DFT results

According to r²SCANh, CaZn7Ge8Te8O48 (space group P312, trigonal) has an energy of formation of -1.50 eV/atom.
At the r²SCAN level, NbMoN2 (space group Pmmn, orthorhombic) shows an energy of formation of -0.79 eV/atom.
According to r²SCAN+rVV10, Sc2NiGe (space group P21/m, monoclinic) has an energy of formation of -0.75 eV/atom.
At the r²SCAN+rVV10 level, Ba3ZnGe2 (space group Pnma, orthorhombic) shows an energy of formation of -0.58 eV/atom.
According to r²SCANh, Cu6TiMoSe8 (space group P-42m, tetragonal) has an energy of formation of -0.58 eV/atom.
According to r²SCAN, Sc4As3Se (space group Cmmm, orthorhombic) has an energy of formation of -1.70 eV/atom.
At the r²SCAN level, Sc48C24N (space group P-31m, trigonal) (spin polarization neglected) shows an energy of formation of -0.56 eV/atom.
At the r²SCAN+rVV10 level, Ga4SnAs2Te (space group I-42m) shows an energy of formation of -0.26 eV/atom.
According to r²SCAN+rVV10, RhAl15Bi8As8 (space group C2, monoclinic) has an energy of formation of -0.21 eV/atom.
At the r²SCAN level, Cs3PO4 (space group Pnma, orthorhombic) shows an energy of formation of -2.35 eV/atom. In the lab, Cs3PO4 (Pnma) shows a formation enthalpy of -1909 kJ/mol (298 K).
According to r²SCAN, LiCu2TaSe4 (space group P-42m, tetragonal) has an energy of formation of -0.79 eV/atom.
At the r²SCAN level, Ru4BeSi3 (space group I4/mmm, tetragonal) shows an energy of formation of -0.64 eV/atom.
According to HSE06, BaAu2SiSe4 (space group I222, orthorhombic) has an energy of formation of -0.86 eV/atom.
At the r²SCAN level, TiMo2Si6 (space group C222, orthorhombic) shows an energy of formation of -0.47 eV/atom.
According to HSE06, InGa2AlO6 (space group P-1, triclinic) has an energy of formation of -2.14 eV/atom.
According to r²SCAN+U, Mg7Ni16SnO32 (space group I-42m, tetragonal) has an energy of formation of -1.53 eV/atom.